Simulation summary

- AlGa4NP4 in P1: GGA-PBEsol volume 18 Å³ per atom